Computed values

Crystal & System & Functional & Hirshfeld charge on the Ge atom [e] & Hirshfeld charge on the phenyl ligand [e] & Least positive Hirshfeld charge on one Cl atom [e] & Most positive Hirshfeld charge on one Cl atom [e] & Hirshfeld spin population on the Ge atom & Hirshfeld spin population on the phenyl ligand \\
\hline
gaseous GePhCl3⁻ & doublet, anion of: trichloro(phenyl)germane & ωB97X-D3(BJ) & 0.25 & -0.29 & -0.35 & -0.26 & 0.47 & 0.07 \\